DFT results

Compound, Symmetry, Case, Method, Result
Cu6InSi, Pmm2, -, r2SCAN+D3(BJ)-ATM, density of states within about 0.4 eV of the Fermi level 0.275 states/eV per atom
C14 TiCr2, P6_3/mmc, "point defect Pd_Cr (6-fold site), substitution level 1/24", PBEsol, density of states within about 0.4 eV of the Fermi level 0.832 states/eV per atom
Zr2CuSi4, Cmcm, -, r2SCAN+D3(BJ)-ATM, density of states within about 0.4 eV of the Fermi level 0.263 states/eV per atom
ordered Zr0.5Ti0.5As, R3m, -, vdW-DF-cx, density of states within about 0.4 eV of the Fermi level 0.411 states/eV per atom
Ta5Cu4Ge4, P-1, "point defect Nb_Ta (11-fold site), substitution level 1/10", r2SCAN, density of states within about 0.4 eV of the Fermi level 0.282 states/eV per atom
HfCo6As4, P-6m2, "Bi substituting for As (9-fold site), 1 in 12", r2SCAN, density of states within about 0.4 eV of the Fermi level 0.518 states/eV per atom; spin polarisation near the Fermi level -9.51 %; net spin moment of the cell 15.76 μB; largest spin moment on one atom 1.111 μB
MgTi2Rh3, P4/mmm, -, PBEsol, density of states within about 0.4 eV of the Fermi level 0.764 states/eV per atom
NiCu2In, P4/mmm, "neutral point defect Ni_Cu, calculated in a cell of 32 atoms", PBEsol, density of states within about 0.4 eV of the Fermi level 0.451 states/eV per atom
TiCuAl5, R3m, "neutral point defect Cu_Al (site 1 of 5), calculated in a cell of 28 atoms", MS0, density of states within about 0.4 eV of the Fermi level 0.518 states/eV per atom
Mg2Sc3Pd3, P63/mcm, "neutral Pd-on-Sc antisite, 32-atom cell", HSE06, density of states within about 0.4 eV of the Fermi level 0.545 states/eV per atom
TiTaV2O6, R3, "neutral point defect Ti_V (site 2 of 2), calculated in a cell of 40 atoms", LDA, density of states within about 0.4 eV of the Fermi level 0.555 states/eV per atom; spin polarisation near the Fermi level 23.68 %; net spin moment of the cell 13.45 μB; largest spin moment on one atom 1.940 μB
ordered Hf0.25Zr0.75As0.125P0.875, Fmm2, pair in the close arrangement, optB88-vdW, density of states within about 0.4 eV of the Fermi level 0.448 states/eV per atom
Ta3Nb4N7, I4/mmm, -, PBEsol, density of states within about 0.4 eV of the Fermi level 0.439 states/eV per atom
MnP-type PdSi, Pnma, "Zn substituting for Pd, 1 in 16", HSE06, density of states within about 0.4 eV of the Fermi level 0.237 states/eV per atom
MgZr2As2, P4/mbm, "W substituting for Zr, 1 in 12", r2SCAN-L, density of states within about 0.4 eV of the Fermi level 0.537 states/eV per atom
corundum-type Ti2O3, -, "point defect Sb_Ti, substitution level 1/16", r2SCAN, density of states within about 0.4 eV of the Fermi level 0.472 states/eV per atom